DFT results

crystal	symmetry	system	method	remark	result
FeCo2Ir6	P-31m	-	GGA-PBEsol	not the ground state	density of states within about 0.4 eV of the Fermi energy 1.117 states/eV per atom; degree of spin polarisation around EF -8.72 %; VRH shear modulus G 199.2 GPa; E_Hill 495.6 GPa; maximum zone-centre vibrational frequency of the computational cell 284.4 1/cm; max. atomic spin moment ms 2.539 μ_B
ordered In0.5Ga0.5Al2NAs2	Cm	-	BEEF-vdW	-	density of states within about 0.4 eV of the Fermi energy 0.082 states/eV per atom
Ca5Cu	P4/mmm	-	r²SCAN	-	density of states within about 0.4 eV of the Fermi energy 0.982 states/eV per atom; maximum zone-centre vibrational frequency of the computational cell 184.7 1/cm
IrPt5	P2/m	-	optB86b-vdW	-	density of states within about 0.4 eV of the Fermi energy 1.462 states/eV per atom
ordered Sr0.5Ca1.5Pb3Ga	R3m	-	r2SCAN+SOC	doubtful	density of states within about 0.4 eV of the Fermi energy 0.440 states/eV per atom
AlBiSe2	C2/c	-	optB88-vdW	-	density of states within about 0.4 eV of the Fermi energy 0.137 states/eV per atom
HfNb3Si2C6	P3m1	-	optB88-vdW	-	density of states within about 0.4 eV of the Fermi energy 0.412 states/eV per atom
HfIr3	Pm-3m	-	r²SCAN	-	density of states within about 0.4 eV of the Fermi energy 0.704 states/eV per atom; maximum zone-centre vibrational frequency of the computational cell 203.1 1/cm
BaNbP2O8	C2/m	+2.25% [100] uniaxial strain, lateral dimensions fixed	HSE06	doubtful: a missing or small moment may come from starting with too little spin, or none	density of states within about 0.4 eV of the Fermi energy 0.168 states/eV per atom
Pd3CuAg2O6	P2/m	-	GGA-PBEsol	-	density of states within about 0.4 eV of the Fermi energy 0.428 states/eV per atom; VRH shear modulus G 24.46 GPa; E_Hill 69.62 GPa; Poisson's ratio νH in the Hill approximation 0.423; polycrystalline P-wave velocity 4.928 km s⁻¹; polycrystalline transverse sound velocity 1.799 km s⁻¹
YLu3Zr2P6	Amm2	+1.5% biaxial strain in the (010) plane	r2SCAN+SOC	-	density of states within about 0.4 eV of the Fermi energy 0.261 states/eV per atom
Nb4Pt	Fmmm	-	GGA-PBEsol	-	density of states within about 0.4 eV of the Fermi energy 0.996 states/eV per atom
Ti6ZrMoC4	R3m	-	SOGGA	-	density of states within about 0.4 eV of the Fermi energy 0.666 states/eV per atom
RuCoNi2Si8	P4/mmm	-	mBEEF	-	density of states within about 0.4 eV of the Fermi energy 0.294 states/eV per atom
WGe5C6	C222	-	GGA-PBEsol	-	density of states within about 0.4 eV of the Fermi energy 0.321 states/eV per atom; VRH shear modulus G 105.8 GPa; E_Hill 264.9 GPa; Poisson's ratio νH in the Hill approximation 0.252; polycrystalline P-wave velocity 6.772 km s⁻¹; polycrystalline transverse sound velocity 3.900 km s⁻¹
Ni2PtAg3Bi6	R-3	+1% biaxial strain in (0001), no Poisson relaxation	HSE06	-	density of states within about 0.4 eV of the Fermi energy 0.314 states/eV per atom; energy relative to the unstrained structure 2.537 meV per atom; ⟨σ∥⟩ (tension positive) 1.638 GPa
VMo2TaS8	Pmm2	shear strain of +4.5% between the [010] and [100] directions	r2SCAN+D3(BJ)	-	density of states within about 0.4 eV of the Fermi energy 0.470 states/eV per atom; energy relative to the unstrained structure 1.295 meV per atom; shear stress τ 0.449 GPa
Fe8Co3Ni	C2/m	-	GGA-PBEsol	-	density of states within about 0.4 eV of the Fermi energy 0.850 states/eV per atom; degree of spin polarisation around EF -43.24 %; VRH shear modulus G 90.62 GPa; E_Hill 238.1 GPa; maximum zone-centre vibrational frequency of the computational cell 322.1 1/cm; max. atomic spin moment ms 2.615 μ_B
Sr2InSi	C2	-	HSE06	-	density of states within about 0.4 eV of the Fermi energy 0.296 states/eV per atom
Pt3Ag	C2/m	-	LDA	-	density of states within about 0.4 eV of the Fermi energy 1.136 states/eV per atom
CeFeCoP2	I-4m2	-	WC	-	density of states within about 0.4 eV of the Fermi energy 1.728 states/eV per atom
Nb4Ni4SiGe3	I4mm	-0.75% uniaxial strain along [110]	HSE06	-	density of states within about 0.4 eV of the Fermi energy 0.561 states/eV per atom; energy relative to the unstrained structure 0.374 meV per atom; uniaxial stress (+ tensile, − compressive) -1.233 GPa
MgHfZrIn3	I4/mmm	-	HSE06	-	density of states within about 0.4 eV of the Fermi energy 0.407 states/eV per atom; maximum zone-centre vibrational frequency of the computational cell 223.3 1/cm
HfZrSc2Ga4Sb4	I4mm	-	GGA-PBEsol	-	density of states within about 0.4 eV of the Fermi energy 0.523 states/eV per atom; VRH shear modulus G 30.67 GPa; E_Hill 81.71 GPa; single-crystal elastic constant C11 190.1 GPa; single-crystal elastic constant C12 9.88 GPa; single-crystal elastic constant C13 52.78 GPa